DFT results

According to DFT-PBEsol, BaPtSiSr(11-20) surface (space group No. 160) (4.3 Å film) has a density of states within about 0.2 eV of the Fermi level of 1.032 states/eV per atom. At the DFT-PBEsol level, neutral interstitial N in GaLa2Pt (space group No. 11) (32-atom cell, from the pure elements) shows a formation energy of -1.5 eV. At the TM level, Al4AuPd(101) surface (space group No. 123) (10.3 Å film) shows a theoretical band gap of 0.0 eV. At the HISS+SOC level, the (11-20) surface of BaCaAs2 (space group P-6m2) (9.4 Å film) shows a theoretical smallest direct gap of 0.761 eV. At the DFT (r2SCAN) level, AuPSr(11-20) surface (space group No. 187) (4.3 Å film) shows an ionization energy of 3.1 eV. According to DFT (r2SCAN), substitutional Si on the Ga site in Al2As4BGa (space group No. 160) (1 in 4) has a lattice constant a of 3.875 Å, a lattice constant c of 37.85 Å, a mean distance from the doped site to its 4 nearest neighbours of 2.372 Å and a change in volume per atom of -0.529 %. According to SevenNet-l3i5 (machine-learned potential), Ba4Sr2AlGaO2 (space group I4/mmm) has a volume of 32 Å³/atom. According to hybrid DFT (HSE06), As2In2ORb2 (space group No. 12) has a volume of 28 Å³/atom. At the N12 level, Se substituting for Te in MgPd7As2Te2 (space group I4/mmm) (1 in 4) shows a density of states within about 0.4 eV of the Fermi level of 0.420 states/eV per atom. According to HISS, LiPSr (space group No. 187) has a theoretical band gap of 1.7 eV. At the HSE06+D3 level, a two-dimensional structure of PtS6SnTi (space group No. 146) (1 layer) (remark: doubtful) shows a cleavage energy of 0.2 J/m2. At the DFT (r2SCAN) level, Pt substituting for Ru in Ru2Al3 (space group I4/mmm) (1 in 10) shows a density of states within about 0.4 eV of the Fermi level of 0.214 states/eV per atom.